Simulation summary

PdPt5Ge3 (space group Amm2) / r2SCAN+SOC (remark: doubtful: the cell and its end members may not have kept one structure) / mixing energy relative to Pt2Ge and Pd2Ge in the P-62m structure: -23.14 meV/atom